DFT results

| compound | system | functional | remark | result |
|---|---|---|---|---|
| Pt (111), bare | reaction [C2H5O]* + Ru(tmm)(CO)3 → [C2H5O]Ru(tmm)(CO)2* + CO (Ru(tmm)(CO)3 = tricarbonyl(trimethylenemethane)ruthenium) at a full inhibitor layer of ethanol (bound by EtOH → C2H5O* + ½ H2; 4.2 per nm²), 1.67 nm² supercell | rev-vdW-DF2//r2SCAN+rVV10 | not checked against measurements; the reference layer relaxed to a lower form | adsorbed-product state energy with respect to the isolated reactants 1.00 eV; ΔE, separated reactants → separated products 1.20 eV |
| interstitial N at the Σ3 (112)[1-10] symmetric tilt grain boundary in CsCl-type IrAl | one solute atom per 0.88 nm² | DFT-PBEsol | not checked against measurements | Rice-Wang change in work of separation per solute atom, solute at its most stable site on either fracture surface (negative if embrittling) -0.92 eV |